{"formula": "ZnGaInO4", "sg": "P2/m", "case": "defect pair of nitrogen incorporated on the oxygen sublattice and tin incorporated on the indium sublattice, chemically ordered cations, lowest-energy relaxed structure in each charge state", "xc": "r2SCAN", "remark": "not checked against measurements", "defect relaxation volume for q = 0 [Å3]": -0.1, "strain derivative of the formation energy in charge state 0 under tensile biaxial strain in the (001) plane [meV/%]": 42, "formation energy change per unit tensile strain under [100] uniaxial stress, defect charge 0 [meV/%]": 15}
{"formula": "atomic F adsorbed on α-cristobalite SiO2(101) with 4.9 F per nm²", "case": "coverage 0.61 per nm²", "xc": "r²SCAN+rVV10", "remark": "a bond of the surface opens", "adsorbate charge state from Bader charge analysis (net charge, electron gain negative) [e]": -0.86, "vacuum level shift upon adsorption [eV]": 0.04, "magnitude of the net Hirshfeld spin moment on the adsorbate [μB]": 0.00}